Calculated properties

Compound; Case; Theory; Remark; Ionization potential (IP) [eV]
WMoSeS2Te; sheet; PBEsol; doubtful; 5.95
CdBrI; two-dimensional (2D) nanosheet, +0.8% biaxial strain in its plane; r2SCAN; doubtful; 6.93
GeAsSe; two-dimensional (2D) nanosheet, +2% uniaxial strain in its plane, at right angles to a shortest lattice vector, other dimensions held; HSE06@PBE; -; 6.18
ordered W0.5Mo0.5S2; two-dimensional (2D) nanosheet, +3% uniaxial strain in its plane, at right angles to a shortest lattice vector; vdW-DF; -; 5.80
BSb; sheet; r2SCAN; -; 4.66
InSbTe3; two-dimensional (2D) nanosheet; HSE06@PBE; doubtful; 5.11
ordered Hf0.5Zr0.5O2; two-dimensional (2D) nanosheet, +1% uniaxial strain in its plane, at right angles to a shortest lattice vector; PBE; -; 7.78
ordered In0.5Ga0.5S; two-dimensional (2D) nanosheet; HSE06@PBE; doubtful; 7.00
InYSe2Cl2; two-dimensional (2D) nanosheet; RPBE; doubtful; 6.50
BiSbS3; two-dimensional (2D) nanosheet; PBEsol+D3(BJ); doubtful; 5.97
Ge2TeSe; sheet, +2% uniaxial strain along a shortest lattice vector, other dimensions held; LDA; -; 4.86
ordered In0.75Ga0.25Te; two-dimensional (2D) nanosheet; PBE; -; 5.40
HfSSe; two-dimensional (2D) nanosheet; r2SCAN; doubtful; 6.15
BiSb3Se6; two-dimensional (2D) nanosheet; HSE06@PBE; -; 5.71
ordered W0.5Mo0.5Se2; two-dimensional (2D) nanosheet; HSE06@PBE; -; 5.33
C; sheet, +1.5% uniaxial strain in its plane, at right angles to a shortest lattice vector; r2SCAN; -; 4.34